- gas-phase oxidative addition Rh(C2H4)Cp + H2S → RhH(C2H4)Cp(SH): ωB97X-D3(BJ) Hirshfeld charge of Rh in the first reactant 0.31 e, second reactant's reacting S–H bond length 1.34 Å, Mayer bond order of the reacting S-H bond in the second reactant 0.99, S Hirshfeld charge (reactant 2) -0.13 e
- formation of RhH2F(CO)3 from RhH(CO)3 and HF by gas-phase oxidative addition: ωB97X-D3(BJ) Hirshfeld charge of Rh in the first reactant 0.07 e, second reactant's reacting F–H bond length 0.93 Å, Mayer bond order of the reacting F-H bond in the second reactant 0.97, F Hirshfeld charge (reactant 2) -0.22 e